{"formula": "BiIn4", "sg": "P-3m1, #164", "xc": "r²SCAN+rVV10", "mass per unit volume [g/cm3]": 8.16}
{"formula": "Pt2Sc4Sn", "sg": "P6_3/mmc, #194", "xc": "r²SCAN", "mass per unit volume [g/cm3]": 8.07}
{"formula": "Cu2Cr3NbS8", "sg": "C2", "xc": "r²SCAN", "mass per unit volume [g/cm3]": 4.27}
{"formula": "O8Sr6Ta", "sg": "Fm-3m, #225", "xc": "r²SCAN", "mass per unit volume [g/cm3]": 5.24}
{"formula": "C2Mg2TiZr3", "sg": "P3m1, #156", "xc": "r²SCAN", "mass per unit volume [g/cm3]": 4.49}
{"formula": "AgCaSn2Zn", "sg": "I-4m2, #119", "xc": "r²SCAN", "mass per unit volume [g/cm3]": 6.23}
{"formula": "BaAg2SiTe3S", "sg": "Cm", "xc": "r²SCAN+rVV10", "mass per unit volume [g/cm3]": 5.61}
{"formula": "NiCu3", "sg": "P2/m", "xc": "r²SCAN", "remark": "elastically unstable", "mass per unit volume [g/cm3]": 9.26}
{"formula": "YSc2Mg3", "sg": "P4/mmm", "xc": "r²SCAN", "mass per unit volume [g/cm3]": 2.81}
{"formula": "Bi2O3 (bismuth sesquioxide)", "sg": "R-3c, #167", "xc": "r²SCAN", "remark": "elastically unstable", "mass per unit volume [g/cm3]": 9.58, "experiment": "Bi2O3 (phase not stated): density 9.044 g/cm³ (from fused basic nitrate)"}
{"formula": "AuGa8", "sg": "I4/mmm", "xc": "r²SCAN", "mass per unit volume [g/cm3]": 7.90}
{"formula": "Fe6GaZn2", "sg": "C2/m, #12", "xc": "r²SCAN", "remark": "elastically unstable", "mass per unit volume [g/cm3]": 7.98}
{"formula": "Ga2PtSc2", "sg": "P4/mbm, #127", "xc": "r²SCAN", "mass per unit volume [g/cm3]": 7.93}
{"formula": "FeAsO4 (iron(III) arsenate)", "sg": "P6_422, #181", "xc": "r²SCAN+U", "mass per unit volume [g/cm3]": 3.01, "experiment": "FeAsO4 (monoclinic, P21/c): density 4.32 g/cm³ (single crystal, specific gravity)"}
{"formula": "Co5LaP2", "sg": "Immm, #71", "xc": "r²SCAN", "mass per unit volume [g/cm3]": 7.84}
{"formula": "AuNi3Pt2", "sg": "P4/mmm, #123", "xc": "r²SCAN", "mass per unit volume [g/cm3]": 15.7}
{"formula": "La2P4Pt3Zn", "sg": "P-4m2, #115", "xc": "r²SCAN", "mass per unit volume [g/cm3]": 9.65}
{"formula": "Sr11In3Ga4", "sg": "Fm-3m", "xc": "r²SCAN", "mass per unit volume [g/cm3]": 4.03}
{"formula": "As2FeU", "sg": "P4/nmm, #129", "xc": "r²SCAN", "mass per unit volume [g/cm3]": 9.78}
{"formula": "C12H28Cs2MgN12O22", "sg": "P-1", "xc": "r²SCAN+rVV10", "mass per unit volume [g/cm3]": 2.21}
{"formula": "Bi2O6SnSr", "sg": "R3, #146", "xc": "r²SCAN", "remark": "elastically unstable", "mass per unit volume [g/cm3]": 7.65}
{"formula": "BiSc6Se4", "sg": "Cmcm, #63", "xc": "r²SCAN", "mass per unit volume [g/cm3]": 5.52}
{"formula": "CaSi2Zn2", "sg": "I4/mmm, #139", "xc": "r²SCAN", "mass per unit volume [g/cm3]": 4.21}
{"formula": "Co2La5Zn", "sg": "I4/mcm, #140", "xc": "r²SCAN", "remark": "elastically unstable", "mass per unit volume [g/cm3]": 6.75}